Simulation summary

| Compound | Space group | Case | Method | Specific surface energy [J/m^2] |
|---|---|---|---|---|
| tetragonal VPdAu | I4mm, No. 107 | (100)-oriented surface, 11.0-Å-thick slab | SevenNet-0 (machine-learned potential) | 1.48 |
| rhombohedral Ba2PtAl | R3m, No. 160 | (11-20)-oriented surface, 8.9-Å-thick slab | r2SCAN | 0.48 |